First-principles data

| Formula | Space group | Case | Theory | Remark | Result |
|---|---|---|---|---|---|
| CW | P-6m2, no. 187 | random substitution of carbon by boron, 11.8 per 100 lattice sites, or 24% of the C sites | r2SCAN on PBEsol geometries | - | estimated relative weight of W states in the Fermi-level PDOS 81 %; estimated relative weight of C states in the Fermi-level PDOS 11 %; estimated relative weight of B states in the Fermi-level PDOS 8 % |
| isomerization of cyclic C(CC)CCHCHCH(ads) to CCHCHCHCCC(ads) over Al/Co-terminated CoAl (110) | - | - | optB88-vdW//rev-vdW-DF2 | the same calculation in rev-vdW-DF2 missed its lab check | energy barrier for the surface reaction from the adsorbed initial state 0.84 eV |
| InLaPt | P-62m, no. 189 | r2SCAN structure | r2SCAN with spin–orbit coupling + Boltzmann transport with a constant mean free path | the same calculation in r2SCAN missed its lab check | effective carrier density derived from the magnitude of the averaged Hall coefficient at 295 K 1.74 ×10²² cm⁻³; ratio of Hall mobility to mean free path (in nm) at 295 K 1.67 cm² V⁻¹ s⁻¹ |
| acid-hydrolytic rupture of the Si–N linkage of Si(OH)3-NHSiH3 (a molecular model of silicon nitride) by H3O⁺ in aqueous media | - | 3 further explicit waters, etchant at 1 mol/L, an alternative to the lowest path found, associative path | ωB97M-V/SMD//B3LYP-D4 | this method missed its lab check; ωB97M-V's Si-N barriers are far below those from measured etch rates | ΔG‡ at 25 °C (maximum rise in G from the reactants or any prior minimum) 45.0 kJ mol⁻¹ |
| breaking of the silicon–silicon bond in Si(GeH3)(SiH3)(OH)-SiH3 (a molecular model of SiGe) by the F⁻ ion in water | - | 3 further explicit waters, etchant at 1 mol/L, associative path | LC-ωPBE-D3(BJ)/SMD//B3LYP-D4 | this method missed its lab check | G(reactant complex) − G(separated reactants) at 25 °C 21.1 kJ mol⁻¹; G_rel of the 1st TS (forming Si–F bond, 25 °C, zero at separated reactants) 56.1 kJ mol⁻¹; G(first intermediate, adduct) − G(separated reactants) at 25 °C 39.2 kJ mol⁻¹; ΔG(separated reactants → TS2) for Si–Si bond cleavage at 25 °C 89.8 kJ mol⁻¹; Gibbs energy of the 2nd intermediate with respect to the infinitely separated reactants at 25 °C (bond ruptured, new group attached to the centre) 76.9 kJ mol⁻¹; free energy of the product complex with respect to the isolated reactants at 25 °C -39.5 kJ mol⁻¹ |
| HBr attack on a Ga(OH)2(H2O)-PH2 cluster representing GaP with Ga–P bond rupture in aqueous medium | - | 3 further explicit waters, etchant at 1 mol/L, its parts already together, a path on which the metal first binds the new group | DLPNO-CCSD(T)/CBS//B3LYP-D4 plus ωB97M-V/SMD solvation | this method missed its lab check; the metal has fewer neighbors than in many solids, so may react far more easily than its film; the metal may hold too few waters; ωB97M-V's barriers on metals are below measured ones | ΔG‡ at 25 °C (maximum rise in G from the reactants or any prior minimum) 74.2 kJ mol⁻¹; log10 of the Eyring rate constant per bond (s⁻¹) at 25 °C and 1 M preassociated etchant -0.2 |
| In–O hydrolysis (cluster: InF2(H2O)-OIn(OH)2(H2O), model for: In2O3, reagent and solvent: water) | - | 3 further explicit waters, in pure water, hydrolysis | ωB97M-V/C-PCM//B3LYP-D4 | this method missed its lab check; includes the metal's uptake of water; the metal may hold too few waters; forms with a further bridge, which can be much lower, were left out | G(reactant complex) − G(separated reactants) at 25 °C -78.4 kJ mol⁻¹; free energy barrier to In–O bond breaking measured from the isolated reactants at 25 °C -20.1 kJ mol⁻¹; free energy of the product complex with respect to the isolated reactants at 25 °C -52.1 kJ mol⁻¹ |
| NH3 adsorbed on Si-terminated NiSi2(111) | - | - | detailed balance with unit sticking on r2SCAN+rVV10//rev-vdW-DF2 | the same calculation in rev-vdW-DF2 missed its lab check on binding energies | log10 of the rate constant for desorption in s⁻¹ at 200 °C 6.2; log10 of the rate constant for desorption in s⁻¹ at 300 °C 7.7; log10 of the rate constant for desorption in s⁻¹ at 400 °C 8.8 |
| adsorbate-free Ir(111) surface | - | ordered monolayer of the phosphonic acid C12H27O3P (R-PO(OH)2 → RPO3H* + ½ H2, R = dodecyl), 3.93 molecules per nm², 1 per cell | rev-vdW-DF2 | - | gauche defect count of the molecular tails 0 per cell; average number of bonds anchoring the adsorbate to the surface 2 per molecule; avg. bond length, adsorbate O to substrate Ir 2.16 Å |
| zincblende AsIn | F-43m, no. 216 | Be incorporated on the In sublattice, charge -1, no free-carrier scattering, 1e20 defects/cm³, 300 K, relaxation-time approximation | PBEsol (partly with r2SCAN force constants) + T-matrix and Boltzmann transport | the same calculation in r2SCAN missed its lab check on dopants that give free carriers; the defect's scattering is probably a little low; the host's gap nearly or wholly closes in this functional | phonon frequency at 50% cumulative lattice thermal conductivity 0.93 THz; phonon mean free path ℓ at which the normalised accumulated κ is 50% 330 nm |
| 4-atom Bi cluster on single-layer hexagonal BN | - | lowest heaped or upright form | r2SCAN+rVV10 | - | shortest intracluster Bi–Bi distance 2.98 Å; shortest bond length to surface N 3.69 Å; overall charge state of the cluster from Bader charge analysis 0.06 e; cluster-projected net spin moment, Hirshfeld scheme 0.0 μB; cluster adhesion energy referenced to the unrelaxed gas-phase cluster in its supported shape (positive means bound) 0.53 eV |
| sixfold-coordinated site on GaF3(01-12) | - | reaction Ga* + 3 F* + HCl(g) → Ga vacancy + GaF2Cl(g) + HF(g) at a top Ga atom (originally bonded to 6 F), 2.01 nm² cell | ωB97M-V//r2SCAN+rVV10 | r2SCAN+rVV10 missed its lab check on which materials etch | ΔE_rxn per atom removed (overall reaction) 3.96 eV |
| heavily doped GaAs (F-43m) with 3.7% substitution of Ga by Si ([Si] = 8.1×10²⁰ cm⁻³) | - | periodic array of neutral dopants, at the undoped r2SCAN lattice, no spin-orbit coupling | TASK on r2SCAN geometries | not checked against measurements; the sampled k-points may miss some valleys | EF relative to the CB edge 0.687 eV |
| gaseous Ga(OSiH3) | - | name: (siloxo)gallium | ωB97M-V without VV10//ωB97X-D3(BJ) | not checked against measurements | orientationally averaged static electronic polarizability 9.45 Å³ |
| gallium zinc oxide (amorphous, 1 Ga per 2 Zn) | - | Zn atom (neighbours O at 2.01, 2.03 and 2.15 Å; nearest metal Zn at 2.90 Å; 1.8 Å from the defect) with the most spin in its sphere at an O vacancy (charge +1; the missing O was bonded to 4 Zn; nearest metals Zn at 1.8 Å, Zn at 2.4 Å, Zn at 2.5 Å, Zn at 2.5 Å and Ga at 3.2 Å) | LAK on r2SCAN geometries | a learned potential made the glass; this form is never the stable one in HSE06 | l = 0 component of the spin population in the atom's PAW augmentation sphere 0.122 electrons; l = 1 projected spin population in the atom's PAW augmentation sphere 0.053 electrons; on-site d spin population (PAW sphere) -0.004 electrons |
| wurtzite Al0.75Sc0.25N with charge-compensating vacancies on 2.08% of cation sites and 2.08% of N sites | - | stress-free, one quasi-random Al35Sc12N47 cell | DFT-LDA | - | vL along c at constant D 8.60 km/s |